DFT results

- rhombohedral BaHfP2 in No. 166: HSE06 (remark: without LO-TO splitting) highest optical phonon frequency at Γ 322 1/cm